First-principles data

Crystal; Symmetry; System; Method; Remark; Smallest-magnitude principal value of the ⁹¹Zr hyperfine tensor [MHz]; Intermediate-magnitude principal value of the ⁹¹Zr hyperfine tensor [MHz]; A(⁹¹Zr) principal value (largest in magnitude) [MHz]
ordered Hf0.5Zr0.5O2; #7; scandium-for-hafnium substitution, polar orthorhombic phase, Hf and Zr in alternate (001) planes, charge +1, spin 1, about C1 symmetry, nucleus: Zr with 7 O at 2.10 to 2.24 Å, 2.16 Å from the atom with the most spin; HSE06 hybrid DFT; "a lower, rearranged state exists; the isotropic part is numerically unsure by about 3 MHz; the isotropic part lacks core polarization"; 5.90; 6.30; 6.97